Calculated properties

## a-InGaO (In:Ga = 3:1), O atom (bonded to 2 In and 1 Ga; 2.55 Å from the defect) at interstitial H (charge -1; as a hydroxyl; nearest metals In at 2.6 Å, Ga at 2.8 Å, Ga at 2.8 Å, In at 2.9 Å and Ga at 3.0 Å)
r2SCAN results
remark: such values missed their lab check; a learned potential made the glass; it may ionize in a larger cell; metals trap two of the electrons, and in HSE06 such forms are almost never as stable as charge +1
¹⁷O quadrupole coupling constant (C_Q): -1.39 MHz
quadrupolar asymmetry parameter η_Q: 0.38

## N on C's site with added H near the interface of SiO2 on 4H-SiC(11-20), 2.4 Å into the 4H-SiC from interface 1
HSE06 results
remark: one site in one model; not checked against measurements
binding energy E_b referenced to an isolated H atom, positive for a bound state, with the defect charge unchanged at +1: 1.48 eV

## MoF₅⁻ + NH₂ channel of dissociative attachment to MoF₅(NH₂) in the gas phase
ωB97M-V//ωB97X-D3(BJ) results
remark: not checked against measurements
0 K thermochemical threshold energy: -1.33 eV

## Sn at the bcc Mo Σ13 (510)[001] symmetric tilt boundary, one solute atom per 0.76 nm²
PBEsol results
remark: only its sign in r2SCAN was checked against measurements
Rice-Wang embrittlement energy per solute atom, signed negative for embrittlers and positive for cohesion enhancers, solute at its lowest-energy site on either fracture surface: -1.68 eV

## the Ni vacancy on Al/Ni-terminated CsCl-type NiAl(211), ideal cut
RPBE results
remark: the same calculation in r2SCAN missed its lab check on pure metals' adatoms
migration energy along [011̄]: 1.44 eV
ΔE_f + ΔE_m for diffusive transport along [011̄], stoichiometric crystal at 300 °C: 1.74 eV

## orthorhombic HfSi₂ (hafnium disilicide) (#63), substitutional Si on the Hf sublattice paired with a single Hf vacancy
PBEsol results
remark: the same calculation in r2SCAN missed its lab check on diffusion in compounds
effective defect formation energy in the stoichiometric compound at 300 °C: 2.50 eV

## decomposition of adsorbed CCCCC to adsorbed CCCC and adsorbed atomic carbon on Ni/Si-terminated NiSi(111)
r2SCAN+rVV10//rev-vdW-DF2 results
remark: not checked against measurements; the surface itself rearranges
ΔE of reaction with adsorbates at infinite separation: -0.39 eV

## the gas-phase dissociative electron attachment e⁻ + ZrCpCl → ZrCl⁻ + Cp
CCSD(T)//ωB97X-D3(BJ) results
remark: not checked against measurements
0 K thermochemical threshold energy: 3.92 eV